Calculated properties

Ta6Zn7 (R-3m) by optB88-vdW//rev-vdW-DF2 (remark: not checked against measurements) => harmonic enthalpy of formation at 298 K -0.071 eV/atom
the reaction CH3NH* → CH3N* + H* on Ru(0001) by r2SCAN+rVV10//rev-vdW-DF2 (remark: the same calculation in rev-vdW-DF2 missed its lab check) => activation barrier from the adsorbed reactant 0.64 eV
gas-phase reaction MoOCl → MoCl + O by ωB97M-V//PBE0-D3(BJ) (remark: not checked against measurements) => reaction enthalpy at 298 K 589.6 kJ/mol
reaction Co(NO)* → Co* + NO* on Si-terminated CoSi2(111) by r2SCAN+rVV10//rev-vdW-DF2 (remark: the same calculation in rev-vdW-DF2 missed its lab check; an earlier saddle may be higher) => activation barrier from the adsorbed reactant 1.35 eV
CH3CH(CH3)NCHCHNC(CH2)CH3 adsorbed on Ni-terminated δ-Ni2Si(100) (axes b < a < c) by r2SCAN+rVV10//rev-vdW-DF2 (remark: the same calculation in rev-vdW-DF2 missed its lab check) => adsorption energy (negative if bound) -3.56 eV, formation energy (against CH4(g), NH3(g) and H2(g)) 7.32 eV
gas-phase reaction Y(EtCp)3 + H2O → Y(EtCp)2(OH) + EtCpH by ωB97M-V//PBE0-D3(BJ) (remark: not checked against measurements) => reaction enthalpy at 298 K 17.2 kJ/mol, Gibbs energy of reaction at 298 K and 1 bar 1 kJ/mol, Gibbs energy of reaction at 500 K and 1 bar -11 kJ/mol, Gibbs energy of reaction at 700 K and 1 bar -22 kJ/mol
silicon (Si), substitutional Al impurity (AlSi), charge -1, no free-carrier scattering, 1e20 defects/cm³, 300 K, relaxation-time approximation by PBEsol (partly with r2SCAN force constants) + T-matrix and Boltzmann transport (remark: the same calculation in r2SCAN missed its lab check on dopants that give free carriers) => phonon frequency (below which 50% of the heat is carried) 1.9 THz, phonon mean free path (below which 50% of the heat is carried) 880 nm
rearranged OH-terminated amorphous InGaZnO4 with 6.9 OH/nm² replaced by Cl, 1.16 nm² cell by r2SCAN+rVV10 (remark: a rebuilt layer, which a real surface needn't reach; one patch of a glass that a learned potential made) => mean Bader charge before the modification (surface Zn bonded to 2 Cl of the added atoms) 1.34 e, mean Bader charge after the modification (surface Zn bonded to 2 Cl of the added atoms) 1.30 e, mean length of the intact back bonds to O before the modification (surface Zn bonded to 2 Cl of the added atoms) 1.993 Å, mean length of the intact back bonds to O after the modification (surface Zn bonded to 2 Cl of the added atoms) 1.987 Å
single W adatom on Ni-substituted Mo(110) (Ni in 1/4 of the top layer) by RPBE (remark: not checked against measurements; the added element's arrangement is assumed) => hopping diffusion barrier in the easiest direction 1.115 eV, barrier for exchange with a surface atom 1.166 eV
gas-phase dissociation InMe2(Me-amd)⁻ (rearranged) → InMe(Me-amd) + CH3⁻, Me-amd: N,N'-dimethylacetamidinato by ωB97M-V//ωB97X-D3(BJ) (remark: not checked against measurements; the ion is at best metastable) => dissociation energy at 0 K 2.40 eV
peroxide defect (q = +2) formed by hole self-trapping in amorphous In-Zn oxide with In:Zn = 1:2, on atoms within a few Å of an O site at the top of the valence band, originally bonded to Zn at 1.92 Å, Zn at 1.94 Å, In at 2.09 Å, Zn at 2.10 Å by DFT (r2SCAN) (remark: a learned potential made the glass; not checked against measurements, and a related check on crystals missed; one site in one model; the holes would rather be in the valence band) => transition level below conduction band (+2/0) 1.31 eV, transition level above valence band (+2/0) -0.39 eV
scandium trialuminide (Al3Sc) (Pm-3m), freestanding 4.01-nm-thick (111)-oriented thin film, 17 atomic layers, 300 K, current along [1-21] by PBEsol on rescaled r2SCAN geometries (remark: not checked against measurements) => ballistic conductance per width 20.7 G₀/nm, ballistic conductance per cross-sectional area 0.402 ×10¹⁵ S/m², ratio to the bulk's ballistic conductance per area 0.709, ratio to the bulk's conductivity (at the same constant relaxation time) 0.496
the reaction MoCl2* → MoCl* + Cl* on Mo/N-terminated β-Mo2N(001) by rev-vdW-DF2 (remark: this method missed its lab check) => activation barrier from the adsorbed reactant 0.63 eV
the Σ19 (331)[1-10] symmetric tilt grain boundary in fcc Cu by RPBE (remark: the same calculation in r2SCAN missed its lab check) => grain boundary energy 0.730 J/m²
vacuum-separated HfO2 (011) slab containing 8 cation planes and constructed from the non-centrosymmetric orthorhombic structure (space group Pca2_1), polar axis c, with 3 × (O replaced by NH) on each face per 37 Å² cell by r2SCAN on r2SCAN+rVV10 geometries (remark: not checked against measurements; includes the effect of the field from its faces' net charge) => excess energy per surface area (mean of both faces, relative to the crystal and free NH3 and H2O at 0 K) 3.174 J/m², energy relative to the bulk monoclinic (P21/c) phase and free NH3 and H2O at 0 K 981.3 meV per cation
Se_ad on free-standing ML 2H-MoTe2 by hybrid DFT (HSE06) (remark: may be a broken-symmetry spin state; such sites, shapes and spins missed their lab check) => net spin moment (charge -1) 1 μB
gas-phase reaction AlMe2(SH) → AlMe2 + SH by a collision-limit estimate on ωB97M(2)//PBE0-D3(BJ) (remark: not checked against measurements) => log10 of an upper bound on the high-pressure rate constant in s⁻¹ (200 °C) -28.3, log10 of an upper bound on the high-pressure rate constant in s⁻¹ (300 °C) -20.3, log10 of an upper bound on the high-pressure rate constant in s⁻¹ (400 °C) -14.7
two-atom system of uncharged Se and Sr in free space, lowest electronic state found, spin-unrestricted by scalar-relativistic r2SCAN => net number of unpaired spins (1.4 Å apart) 0.00, net number of unpaired spins (1.5 Å apart) 2, net number of unpaired spins (1.6 Å apart) 2, net number of unpaired spins (1.8 Å apart) 0.00, net number of unpaired spins (2 Å apart) 0.00, net number of unpaired spins (2.2 Å apart) 0.00
bond scission in SiCl2I2* yielding SiCl2I* + I* on hexagonal MoSi2(10-11) terminated by Si atoms by RPBE//rev-vdW-DF2 (remark: the surface itself rearranges; the reactant is unbound in this method, so this means little) => activation barrier from the adsorbed reactant 0.80 eV
gaseous VF3⁺, doublet, cation of: vanadium trifluoride by ωB97X-D3(BJ) => harmonic wavenumber (mode 1 of 6 in ascending order) 133 cm-1, harmonic wavenumber (mode 2 of 6 in ascending order) 196 cm-1, harmonic wavenumber (mode 3 of 6 in ascending order) 204 cm-1, harmonic wavenumber (mode 4 of 6 in ascending order) 830 cm-1, harmonic wavenumber (mode 5 of 6 in ascending order) 906 cm-1, harmonic wavenumber (mode 6 of 6 in ascending order) 908 cm-1
amorphous oxide with a metal composition of In:Ga:Zn = 3:1:1, O atom (bonded to 3 In and 1 Zn; 3.48 Å from the defect) at an O vacancy (charge +2; the missing O was bonded to 2 In and 2 Zn; nearest metals In at 2.2 Å, In at 2.3 Å, Zn at 2.4 Å, Zn at 2.8 Å and Zn at 3.0 Å) by DFT (r2SCAN) (remark: such values missed their lab check; a learned potential made the glass; the sign means little, as η is near 1) => quadrupole coupling C_Q of ¹⁷O 1.41 MHz, field-gradient asymmetry η 0.94
C2H6 on the rutile TiO2 (110) surface, bare, coverage 0.87 per nm², intact by rev-vdW-DF2//r2SCAN+rVV10 (remark: depends on the slab's thickness) => adsorption energy (negative if bound) -0.36 eV
tetragonal (P42/nmc) Hf0.5Zr0.5O2 with In on 6.25% of the cation sites and Ta on 6.25% of the cation sites, stress-free, one quasi-random Hf14Zr14In2Ta2O64 cell by DFT (r2SCAN) (remark: the same calculation in r2SCAN+rVV10 missed its lab check) => energy relative to the polar Pca21 phase 52.8 meV per formula unit
InCl3 on 2×1-reconstructed Si0.5Ge0.5(100) with both atoms of each dimer capped by one H, coverage 0.82 per nm², reacted: its In on 1 Ge, 1 of its Cl on 1 Si, inserted into a surface bond, and in the surface 1 Ge-Si bond opened by HSE06-D3//r2SCAN+rVV10 (remark: not checked against measurements; one random arrangement of the alloy; counts from the monomer, though the vapour can be largely dimers; other products may be lower) => reactive adsorption energy from the gas (negative if exothermic) -1.31 eV
NH2/NH-terminated amorphous Si3N4 (4.3 NH2/nm², 4.3 NH/nm²), band of the Si-N stretch of NH2 bonded to Si (mixed with the motion of the slab's own bonds; wag of NH2 bonded to Si; 6 modes per cell), 1.2 nm² cell by r2SCAN+rVV10 (remark: one small patch, and a learned potential made the glass) => mean length of the stretching bonds 1.730 Å, Cartesian force constant between the bond's two atoms (along the bond) 20.0 eV/Å², share of the named motion in the band 53 %
silver (Ag) (Fm-3m), cleavage fracture on a (111) plane decorated with Ge_Ag substitutional defects, 3.42 Ge per nm² or 1 per 4 primitive cells of the plane, neutral cell, cut between atomic planes 2.37 Å apart, with Ge on the relaxed surface after cleaving by DFT (r2SCAN) => Bader charge of Ge -0.05 e, shortest Ge-Ag distance 2.878 Å, height of Ge above the outermost host atom -0.02 Å
gaseous MoOF2, name: difluorooxomolybdenum by ωB97M-V//ωB97X-D3(BJ) => Mo 4d share of the extra electron's orbital in the relaxed anion 65 %, Mo 5s share of the extra electron's orbital in the relaxed anion 30 %, root-mean-square radius of the extra electron's orbital in the relaxed anion 1.6 Å
EI fragmentation CF3SF5 + e⁻ → [CF3]⁺ + SF5 + 2e⁻ (gas phase), parent molecule: trifluoromethylsulfur pentafluoride by ωB97M-V//ωB97X-D3(BJ) (remark: not checked against measurements) => thermochemical threshold energy at 0 K 11.72 eV
H_O substitutional defect in an Ru(0001)/amorphous Al2O3/Ru(0001) metal-insulator-metal stack, 1.1 Å from the electrode's outer plane at interface 1, at a site bonded to 2 Al + 1 Ru, 10.5×10¹³ per cm² by hybrid DFT (HSE06) (remark: one site in one model; the defect moves or rebonds away from this site; run without spin; not checked against measurements) => formation energy at the electrode's Fermi level (against H2 molecules and O2 molecules) 2.94 eV
unpassivated clean Al0.5Ga0.5N(10-10) surface, reaction NH3(g) → NH2* + H* (dissociative adsorption; NH2 goes to the Ga atom and H to the N atom) at two bonded surface atoms (bare Ga and bare N), 1.27 nm² cell by r2SCAN+rVV10 (remark: one random arrangement of the alloy) => zero-point correction to the transition-state energy (relative to the separated reactants) -0.03 eV, zero-point correction to the reaction energy (from the separated reactants to the product) 0.07 eV
amorphous In-Ga-Zn oxide (In:Ga:Zn = 2:3:1), H atom (of a hydroxyl; nearest O at 0.986 and 1.77 Å; its O has Ga at 1.93 Å (which has 4 O), In at 2.17 Å (6 O)) at interstitial H (charge -1; as a hydroxyl; nearest metals Ga at 2.4 Å, In at 2.6 Å, Ga at 2.6 Å, In at 3.0 Å and Zn at 3.1 Å) by DFT (r2SCAN) (remark: such values missed their lab check, which had only other elements; a learned potential made the glass; metals trap two of the electrons, and in HSE06 such forms are almost never as stable as charge +1) => quadrupole coupling C_Q of ²H 0.224 MHz, field-gradient asymmetry η 0.13
amorphous Ga-Zn oxide (Ga:Zn = 1:1), Ga atom (neighbours O at 1.81, 1.86, 1.87 and 1.91 Å; nearest metal Ga at 3.05 Å; 4.68 Å from the defect) at an O vacancy (charge +1; the missing O was bonded to 1 Ga and 3 Zn; nearest metals Ga at 1.8 Å, Zn at 2.1 Å, Zn at 2.7 Å, Ga at 2.8 Å and Zn at 3.1 Å) by HSE06 on r2SCAN geometries (remark: a learned potential made the glass; this form is never the stable one in HSE06) => net s spin on the atom (in its PAW sphere) 0.002 electrons, net p spin on the atom (in its PAW sphere) 0.003 electrons, net d spin on the atom (in its PAW sphere) 0.001 electrons